Calculated properties

r²SCAN gives Co2BC [Amm2, no. 38] a net magnetic moment μ of 0.0 μB per atom.
r2SCAN+rVV10 predicts that CuMgPtO4 [P2/m, no. 10] has a net magnetic moment μ of 0.0 μB per atom.
r²SCAN predicts that CaLaCrO4F3 [Cc] has a net magnetic moment μ of 0.0 μB per atom.
r²SCAN gives TiTa3 [Pm-3n, no. 223] a net magnetic moment μ of 0.0 μB per atom.
r²SCAN gives BaRu2O6 [P-31m] a net magnetic moment μ of 0.0 μB per atom.
r²SCAN gives ScTi2B4C [R-3m] a net magnetic moment μ of 0.0 μB per atom.
r²SCAN predicts that Ba2BiHfO6 [Fm-3m, no. 225] has a net magnetic moment μ of 0.0 μB per atom.
r²SCAN predicts that NaRhGeO4 [P21/m] has a net magnetic moment μ of 0.0 μB per atom.
r2SCAN+U gives BaNd2CuO5 [Pnma, no. 62] (remark: 4f moments left out) a net magnetic moment μ of 0.0 μB per atom.
r²SCAN gives Cu4HgSn [F-43m] a net magnetic moment μ of 0.0 μB per atom.
r²SCAN gives Ge2SbAsSe2 [P3m1, no. 156] a net magnetic moment μ of 0.0 μB per atom.
r²SCAN predicts that Mn2PdRhTe2 [P-4m2, no. 115] has a net magnetic moment μ of 1.5 μB per atom.
r2SCAN+U predicts that BaPrCuFeO5 [P4mm, no. 99] (remark: 4f moments left out) has a net magnetic moment μ of 0.0 μB per atom.
r²SCAN gives TiMo3N4 [P6_3mc, no. 186] a net magnetic moment μ of 0.0 μB per atom.
r²SCAN gives Mg2CoH4 [Fd-3m] a net magnetic moment μ of 0.2 μB per atom.
r²SCAN gives CuAl5O8 [F-43m, no. 216] a net magnetic moment μ of 0.0 μB per atom.